Computed values

Crystal	Symmetry	System	Functional	ΔEf [eV]
MnFe4Co3	R-3m	neutral Fe-on-Mn antisite, 32-atom cell, from the pure elements	SevenNet-0 (machine-learned potential)	-0.5